Task: estimate the r²SCAN-D4//ωB97X-D3(BJ) result for the gas-phase dissociation SiCl(NMe2) → Si(NMe2) + Cl (remark: not checked against measurements).
Answer: BDE(0 K) 4.46 eV

Task: estimate the B2GP-PLYP-D3(BJ)//ωB97X-D3(BJ) result for the gas-phase dissociation SiEtF2 → SiF2 + C2H5 (remark: not checked against measurements).
Answer: BDE(0 K) 1.63 eV

Q: What does ωB97M-V//ωB97X-D3(BJ) give for the gas-phase dissociation HfCl3(OSiMe3) → HfCl3 + OSiMe3 (remark: not checked against measurements)?
A: The BDE(0 K) is 6.18 eV.

Q: What does r²SCAN-D4//ωB97X-D3(BJ) give for the gas-phase dissociation GeCl3(NiPr2) → GeCl3 + NiPr2 (remark: not checked against measurements)?
A: The BDE(0 K) is 2.68 eV.

Task: estimate the CCSD(T)//ωB97X-D3(BJ) result for the gas-phase dissociation TiMeCl2 → TiCl2 + CH3 (remark: not checked against measurements).
Answer: BDE(0 K) 2.59 eV

Task: estimate the ωB97M-V//ωB97X-D3(BJ) result for the gas-phase dissociation MoCpH(CO) → MoH(CO) + Cp (remark: not checked against measurements).
Answer: BDE(0 K) 3.96 eV

Q: What does B2GP-PLYP-D3(BJ)//ωB97X-D3(BJ) give for the gas-phase dissociation W(CO)4(SMe2) → W(CO)4 + Me2S (remark: not checked against measurements)?
A: The BDE(0 K) is 1.92 eV.

Task: estimate the B2GP-PLYP-D3(BJ)//ωB97X-D3(BJ) result for the removal of OAc from gaseous Ga(OAc)3 to leave Ga(OAc)2 (remark: not checked against measurements).
Answer: BDE(0 K) 4.64 eV

Q: What does ωB97M-V//ωB97X-D3(BJ) give for the gas-phase dissociation InMe(OAc) → In(OAc) + CH3 (remark: not checked against measurements)?
A: The BDE(0 K) is 0.76 eV.

Task: estimate the r²SCAN-D4//ωB97X-D3(BJ) result for the reaction HfCl3(NSi2H6)(g) → HfCl2(NSi2H6)(g) + Cl(g) (remark: not checked against measurements).
Answer: BDE(0 K) 5.28 eV

Task: estimate the PBE0-D3(BJ)//ωB97X-D3(BJ) result for the gas-phase dissociation Zn(CH2Ph)Cl → ZnCl + CH2Ph (remark: not checked against measurements).
Answer: BDE(0 K) 2.51 eV

Task: estimate the B2GP-PLYP-D3(BJ)//ωB97X-D3(BJ) result for the gas-phase dissociation RuCpEt(CO)2 → RuCp(CO)2 + C2H5 (remark: not checked against measurements).
Answer: BDE(0 K) 2.35 eV